Simulation summary

Si3N4 capped with SiO2, N atom (bonded to 1 B at 1.50 Å and 2 Si at 1.75 to 1.78 Å; bonded to the added B; 5.2 Å into the amorphous Si3N4 from the interface) at a Si dangling bond (backed by three N) with B in place of the Si (charge 0; 6.6 Å into the amorphous Si3N4 from the interface) in a stack by PBEsol ΔSCF on HSE06 geometries (remark: atoms' shifts narrowly missed their lab check; one small model of the interface) → core-level N 1s binding-energy shift (relative to the mean line inside the amorphous Si3N4 without the defect) 0.26 eV, initial-state part of the N 1s shift (relative to the mean line inside the amorphous Si3N4 without the defect) 0.25 eV, final-state (screening) part of the N 1s shift (relative to the mean line inside the amorphous Si3N4 without the defect) 0.01 eV
gallium nitride (GaN), In–Mg defect pair (In_{Ga}–Mg_{Ga}), charge 0, spin 1/2, about C1 symmetry, nucleus: Ga with 4 N at 1.91 to 1.96 Å, 1.91 Å from the atom with the most spin, the 2nd highest in isotropic coupling's size of 3 such by hybrid DFT (HSE06) (remark: may not be the lowest state of this charge; the cell is far too small for this state; sensitive to the k-mesh; the isotropic part lacks core polarization) → principal ⁶⁹Ga hyperfine value (smallest in size) -36.3 MHz, principal ⁶⁹Ga hyperfine value (middle in size) -38.9 MHz, principal ⁶⁹Ga hyperfine value (largest in size) -39.7 MHz
nickel monoaluminide (NiAl) in #221, vacancy-mediated Be diffusion, occupying the Ni lattice site, associated with a missing Ni atom by RPBE on r2SCAN geometries (remark: not checked against measurements) → solute-vacancy binding energy (positive if they attract) 0.02 eV
Ge-Ge bond cleavage in Ge(OH)2F-GeH3 (a cluster model of germanium) by OH⁻ in aqueous solution, 3 additional explicit water molecules, 1 M etchant, associative mechanism by ωB97M-V/SMD//B3LYP-D4 (remark: this method missed its lab check) → Gibbs energy of the reactant complex relative to the separated reactants (25 °C) 0.3 kJ/mol, Gibbs energy of the first transition state relative to the separated reactants (Ge-O forms and 2 H transfers, 25 °C) 20.3 kJ/mol, Gibbs energy of the first intermediate relative to the separated reactants (adduct, 25 °C) -17.7 kJ/mol, Gibbs energy of the second transition state relative to the separated reactants (Ge-Ge breaks, 25 °C) 72.1 kJ/mol, Gibbs energy of the second intermediate relative to the separated reactants (with the bond broken and a new group on the center, 25 °C) 64.6 kJ/mol, Gibbs energy of the third transition state relative to the separated reactants (Ge-O forms, 25 °C) 66.8 kJ/mol
amorphous HfO2/amorphous Al2O3 heterostructure, Al atom (bonded to 3 O at 1.76 to 1.80 Å and 1 Al at 2.72 Å; 1.6 Å from the defect's centre; 3.1 Å into the amorphous Al2O3 from the interface) at an O vacancy (charge 0; 3.1 Å into the amorphous Al2O3 from the interface) in a stack by HSE06 ΔSCF (remark: atoms' shifts narrowly missed their lab check; one small model of the interface; the frozen core made Al's shifts 12% off in test molecules) → core-level Al 2p binding-energy shift (relative to the mean line inside the amorphous Al2O3 without the defect) -0.55 eV
W/o-ZrO2/W stack in short circuit ((001)-oriented Pca2_1 film, (110)-oriented metal), 8 cation planes thick, bcc W strained to fit the film, abrupt single-domain model, polarization counted from cubic fluorite, with 1/2 O removed for each outermost cation at its top interface, polarized away from the top interface, at the interface that the polarization points away from by r2SCAN+rVV10 (remark: not checked against measurements) → areal density of contacts from the film's O to the electrode's W 8.8 per nm², shortest length of contacts from the film's O to the electrode's W 2.05 Å, mean length of contacts from the film's O to the electrode's W 2.15 Å, areal density of contacts from the film's Zr to the electrode's W 28.8 per nm², shortest length of contacts from the film's Zr to the electrode's W 2.78 Å, mean length of contacts from the film's Zr to the electrode's W 3.42 Å
molybdenum monocarbide (MoC) in #187, solute K atoms, chemical-potential range limited by precipitation of the pure elements or by vacancies forming spontaneously, without other compounds as competing phases by RPBE on r2SCAN geometries (remark: the same calculation in r2SCAN missed its lab check; this route is in doubt) → equilibrium activation energy of diffusion by Mo vacancies, from its most stable site (Mo-rich) 6.89 eV, equilibrium activation energy of diffusion by Mo vacancies, from its most stable site (C-rich) 6.53 eV
Si0.5Ge0.5 grown pseudomorphically on Si(001), Si atom (bonded to 3 Si at 2.34 to 2.48 Å; 2.0 Å from the defect's centre; 7.7 Å into the Si0.5Ge0.5 from the other interface) at a Ge vacancy (charge 0; 7.8 Å into the Si0.5Ge0.5 from the interface) in a stack by hybrid DFT (HSE06) (remark: one small model of the interface) → intrinsic-atomic-orbital (IAO) charge of Si (ground state) -0.02 e
amorphous phase of In-Ga-Zn-O with 1:2:1 cation stoichiometry, O atom (bonded to 1 In, 1 Ga and 2 Zn; 3.31 Å from the defect) at interstitial H (charge -1; as H on metal; nearest metals Zn at 1.7 Å, Ga at 1.9 Å, Zn at 2.4 Å, Ga at 2.5 Å and In at 3.4 Å) by DFT (r2SCAN) (remark: not checked against measurements; a learned potential made the glass; usually not the lowest form at this charge; without the cell's charged background, about 0.2 eV higher per unit of positive charge; with the core hole its sign may differ) → initial-state O 1s binding-energy shift (relative to its element's mean in the defect-free film) 0.29 eV, initial-state O 1s binding-energy shift (relative to the same atom without the defect) -0.15 eV
aminated monoclinic HfO2(001), with 3.8 bridging NH2 and 3.8 bridging OH per nm², surface O atom (bonded to 2 Hf; accepting an H bond from O; 0.7 Å below the adsorbate-free surface's top heavy atom) beside reacted O3 (split into HO2 (with H from the slab, on Hf) and H2NO (with NH2 from the slab, with no bond to the surface)), coverage 0.95 per nm² by PBEsol ΔSCF on r2SCAN+rVV10 geometries (remark: its lab check passed, but had no case like this; the surface is metastable, as it has a lower form; other products may be lower) → core-level O 1s binding energy (from the vacuum level of the adsorbate-free surface, calibrated to one measured line) 534.21 eV, core-level O 1s binding-energy shift (relative to the substrate's own line) -0.60 eV
solid Dy(C10H10F7O2)3(phen) (C10H10F7O2 has SMILES CC(C)(C)C(=O)C=C([O-])C(F)(F)C(F)(F)C(F)(F)F), molecular crystal, space group P21/c, 4 formula units per primitive cell by rev-vdW-DF2 → density 1.749 g/cm³, lattice constant along the unique axis 19.845 Å
Pd_4 cluster supported on a MoSe2 monolayer, lowest-energy structure found, unreacted with the surface by DFT (PBEsol) (remark: the same calculation in r2SCAN+rVV10 missed its lab check) → binding energy per atom against isolated adatoms (positive if bound) 0.24 eV, energy to detach one atom as an isolated adatom 0.49 eV, energy per atom relative to the bulk metal 1.61 eV, binding energy per atom against free atoms (positive if bound) 2.83 eV, energy to split into adsorbed clusters of 2 and 2 atoms 0.79 eV